Simulation summary

PET-MAD-S 1.6 (machine-learned potential) run on rhombohedral Ti2PbN [R-3m] finished: bulk modulus B0 = 111 GPa
PET-OMat-S (machine-learned potential) run on Fe2NiZnN [P4/mmm] finished: bulk modulus B0 = 154 GPa
HSE06 run on PtAg3 [P63/mmc], started as Cmcm finished: bulk modulus B0 = 103 GPa
PET-OMAD-S (machine-learned potential) run on orthorhombic Na3BrI2 [Imm2] finished: bulk modulus B0 = 12 GPa
PET-MAD-S 1.6 (machine-learned potential) run on tetragonal YTaGe [I4/mmm] finished: bulk modulus B0 = 89 GPa
PBEsol run on rhombohedral Sc4PtAu2Ga [R-3m], at the lattice parameters of Sc4PtCu2Ga finished: bulk modulus B0 = 154 GPa
LDA run on Rh7Au [Fm-3m] finished: bulk modulus B0 = 299 GPa
r²SCAN run on tetragonal Cs2PbCl5Br [I4mm] finished: bulk modulus B0 = 12 GPa
PET-OMat-S (machine-learned potential) run on tetragonal CoRh4Ni2Cu [P4mm], at the lattice parameters of CoPt4Ni2Cu finished: bulk modulus B0 = 141 GPa
B3LYP run on tetragonal Sn2ZrO4 [P4_2/mbc] finished: bulk modulus B0 = 57 GPa
optPBE-vdW run on rhombohedral SrPbCl6 [R-3] finished: bulk modulus B0 = 13 GPa
PET-MAD-S 1.6 (machine-learned potential) run on monoclinic ZrTa3C2 [C2/m] finished: bulk modulus B0 = 207 GPa
PBEsol run on tetragonal MnAgTl2Te4 [I-42m] finished: bulk modulus B0 = 35 GPa
rigid-ion Morse (force field) run on orthorhombic Sn3SiO8 [C222] finished: bulk modulus B0 = 185 GPa
r²SCAN run on tetragonal PtAu8 [I4/mmm] finished: bulk modulus B0 = 165 GPa
PBEsol run on tetragonal Fe2AuCo2NiGa2 [P-4m2] finished: bulk modulus B0 = 183 GPa